| formula | space group | theory | result |
|---|---|---|---|
| Cs₂CeI₄Cl₂ | No. 12 | r2SCAN+rVV10 | occupied I 5p band center relative to the valence band maximum -1.00 eV; number of 3p electrons per chlorine atom in filled states 5.4; occupied Cl 3p band center relative to the valence band maximum -2.16 eV |
| Cs<sub>2</sub>AgLuBr<sub>6</sub> | Fm-3m | r2SCAN+rVV10 | occupied Lu 4f band center relative to the valence band maximum -3.86 eV; number of 4p electrons per bromine atom in filled states 5.5; occupied Br 4p band center relative to the valence band maximum -1.81 eV |
| LiBaGdS<sub>3</sub> | Cmcm | r2SCAN meta-GGA | occupied S 3p band center relative to the valence band maximum -1.43 eV |
| Sr<sub>2</sub>CuSbS<sub>5</sub> | Cmc2<sub>1</sub> | r2SCAN meta-GGA | occupied S 3p band center relative to the valence band maximum -2.72 eV |
| KTlCdCl<sub>4</sub> | P2<sub>1</sub>/m | r2SCAN+rVV10 | occupied Cd 4d band center relative to the valence band maximum -6.85 eV; number of 3p electrons per chlorine atom in filled states 5.6; occupied Cl 3p band center relative to the valence band maximum -1.39 eV |
| Ba3GeTe4 | Pmn21 | r2SCAN+rVV10 | occupied Te 5s band center relative to the valence band maximum -9.75 eV; number of 5p electrons per tellurium atom in filled states 5.1; occupied Te 5p band center relative to the valence band maximum -1.24 eV |
| Cs<sub>2</sub>AmBr<sub>6</sub> | P-3m1 | r2SCAN+rVV10 | occupied Br 4p band center relative to the valence band maximum -1.62 eV |
| KLiInBr3 | P21/m | r2SCAN+rVV10 | occupied Br 4p band center relative to the valence band maximum -2.24 eV |
| In<sub>5</sub>S<sub>5</sub>Br | Pmn2<sub>1</sub> | r2SCAN meta-GGA | occupied Br 4p band center relative to the valence band maximum -3.02 eV |
| Tl(H2)(SH) | Pmc21 | r2SCAN+rVV10 | occupied S 3p band center relative to the valence band maximum -2.39 eV |
| Cd3In2Cl8 | C2/m | r2SCAN+rVV10 | occupied Cl 3p band center relative to the valence band maximum -2.68 eV |
| RbLiThS3 | Cmcm | r2SCAN+rVV10 | occupied S 3p band center relative to the valence band maximum -1.14 eV |